| Compound | Theory | Remark | Result |
|---|---|---|---|
| Pm-3m TiRu(100) on I-42d MgSiAs2(101) | r2SCAN+rVV10 | this method failed a lab check: work of separation | work of separation per unit area 3.29 J/m^2 |
| In0.375Ga0.625P/In0.0625Al0.375Ga0.5625As on GaAs(001) | HSE06 with spin–orbit coupling | - | conduction band offset ΔEc (positive if lower in In0.375Ga0.625P) 0.045 eV; valence band offset ΔEv (positive if lower in In0.0625Al0.375Ga0.5625As) -0.257 eV; calculated energy gap of In0.375Ga0.625P 1.951 eV; calculated energy gap of In0.0625Al0.375Ga0.5625As 1.739 eV |
| LiPd(10-11) (P-6m2) deposited on Sr3SiO5(110) (P4/ncc) | r2SCAN+rVV10 | - | shortest interfacial contact distance 1.79 Å; interface dipole Δ 2.28 eV |
| Ir(100) (Fm-3m) deposited on Ga2O3(100) (C2/m) | r2SCAN+rVV10 | this method failed a lab check: work of separation | work of separation per unit area 1.12 J/m^2 |
| F-43m InAs(110) on P4/nmm BaHfN2(001) | r2SCAN+rVV10 | - | work of separation per unit area 0.42 J/m^2; shortest interfacial contact distance 3.30 Å; interface dipole Δ 1.83 eV |
| Nb4AlC3(0001) (P6_3/mmc) deposited on Ag2SiS3(001) (P2_1/c) | r2SCAN+rVV10 | - | shortest interfacial contact distance 2.47 Å; interface dipole Δ 0.21 eV |
| Mg3Ti on amorphous HfSiO4 | r2SCAN with HSE06 band edges | a learned potential made the glass; doubtful | Schottky barrier to the valence band 5.047 eV |
| Au on an AlGaN2(000-1) substrate | r²SCAN | - | interface energy 1.63 J/m^2 |
| Th3N4(0001) (R-3m)/ScAlN2(010) (Pmc2_1) [wurtzite (10-10)] junction | r2SCAN+rVV10 with HSE06 band edges | - | valence band offset ΔEv (positive if lower in ScAlN2) 0.61 eV; conduction band offset ΔEc (positive if lower in ScAlN2) -1.37 eV |
| Zr3Si2 on a Si(100) substrate, with Mo segregated at the interface | r²SCAN | - | interface energy 0.65 J/m^2 |
| Ni3Co/amorphous HfO2 stack | r²SCAN | a learned potential made the glass | work function of the metal surface exposed by separating the interface 4.408 eV; work of separation with slabs frozen at the interface geometry 2.007 J/m^2 |
| NiGe on a ZnO(0001) substrate | r2SCAN with HSE06 band edges | this method failed its lab check | Schottky barrier to the conduction band 0.23 eV; Schottky barrier to the valence band 2.27 eV |
| HoS(100) (Fm-3m) deposited on Se(10-10) (P3_121) | r2SCAN+rVV10 | - | shortest interfacial contact distance 2.74 Å; interface dipole Δ -2.25 eV |
| I-42d AgAlSe2(110) on I-42d MgGeAs2(110) | r2SCAN+rVV10 | not checked against measurements | valence band offset ΔEv (positive if lower in MgGeAs2) -0.59 eV; conduction band offset ΔEc (positive if lower in MgGeAs2) -0.04 eV |
| InN(11-20) (P6_3mc) deposited on AgInS2(101) (I-42d) | r2SCAN+rVV10 | - | work of separation per unit area 1.07 J/m^2; shortest interfacial contact distance 1.73 Å; interface dipole Δ -0.57 eV |
| ZrGe on 4H-SiC(000-1) | r²SCAN | - | interface energy 1.97 J/m^2 |
| InNbO4(110) (P2/c) with a WB2(0001) (P6_3/mmc) overlayer | r2SCAN+rVV10 with HSE06 band edges | this method failed a lab check: a barrier's change between two metals on one substrate | Schottky barrier to the conduction band 0.99 eV; Schottky barrier to the valence band 3.88 eV |
| Ir(001) on Bi2O3(010) (bismite structure) | r2SCAN+rVV10 with HSE06 band edges | - | Schottky barrier to the conduction band 1.47 eV |
| Al3Sc(111) on LaScO3(100) (orthorhombic perovskite structure) | r2SCAN+rVV10 | this method failed a lab check: a work of adhesion's change between two substrates | interface separation energy 1.28 J/m^2; adhesion work (no more than twice the surface energy of the metal) 1.28 J/m^2; equilibrium wetting angle θeq 98 ° |
| Mg5Ga2 on c-BN(001) | r²SCAN | - | interface energy 3.68 J/m^2 |
| In0.25Al0.75Sb/InAs0.75Sb0.25 on InAs(001) | HSE06 with spin–orbit coupling | - | conduction band offset ΔEc (positive if lower in In0.25Al0.75Sb) -1.283 eV; valence band offset ΔEv (positive if lower in InAs0.75Sb0.25) 0.120 eV; calculated energy gap of In0.25Al0.75Sb 1.226 eV; calculated energy gap of InAs0.75Sb0.25 0.063 eV |
| ZrSi2 on a c-BN(001) substrate | r²SCAN | - | interface energy 2.83 J/m^2 |
| ZrO2(111) (Fm-3m) (distorted by relaxation) deposited on graphene | r2SCAN+rVV10 | this method missed its lab check | normal component of the film's electronic dielectric tensor 5.18 |
| PdCoO2(01-12) (R-3m) deposited on Ni3Sn4(001) (C2/m) | r2SCAN+rVV10 | - | work of separation per unit area 1.81 J/m^2; shortest interfacial contact distance 1.88 Å; V_CPD 0.73 eV |
| In0.1875Ga0.8125As0.625P0.125Sb0.25/MgSe on InP(110) | HSE06 with spin–orbit coupling | - | valence band offset ΔEv (positive if lower in MgSe) 2.182 eV; calculated energy gap of In0.1875Ga0.8125As0.625P0.125Sb0.25 0.566 eV; calculated energy gap of MgSe 3.533 eV |
| largely disordered Hf3Pd on amorphous ZrO2 with 7 O/nm² between them | r2SCAN with HSE06 band edges | a learned potential made the glass; doubtful | Schottky barrier to the valence band 4.372 eV |
| crystalline TaVC2 on amorphous HfO2 with 2 O/nm² between them | r²SCAN | a learned potential made the glass | work function of the metal surface exposed by separating the interface 5.178 eV; work of separation with slabs frozen at the interface geometry 2.835 J/m^2 |
| GeS(001) (Pnma)/Bi4Ge3O12(100) (I-43d) junction | r2SCAN+rVV10 with HSE06 band edges | - | valence band offset ΔEv (positive if lower in Bi4Ge3O12) 2.84 eV |
| LaScO3(001) (Pnma) deposited on Ni(110) (Fm-3m) | r2SCAN+rVV10 | this method missed its lab check | bulk static εzz of the film material (z along the film normal) 29.9; bulk high-frequency dielectric constant of the film material along the film normal 4.74 |
| amorphous Mg0.7Si0.3O1.3/GaN insulator-semiconductor interface | dielectric-dependent PBE0 | a learned potential made the glass | calculated insulator bandgap Eg 7.026 eV |
| Au(110)/monolayer α-In2Se3 (octahedral In down) junction | r2SCAN+rVV10 | - | unrelaxed interfacial cleavage energy 0.914 J/m^2; vertical separation dz at the interface 2.324 Å; WF of the contact 5.011 eV; vacuum-level shift ΔE_vac upon sheet adsorption -1.126 eV |
| Cu2GeSe3(010) (Cc) with a ZrIr3(110) (Pm-3m) overlayer | r2SCAN+rVV10 with HSE06 band edges | this method failed a lab check: a barrier's change between two metals on one substrate | Schottky barrier to the conduction band 0.01 eV; Schottky barrier to the valence band 0.47 eV |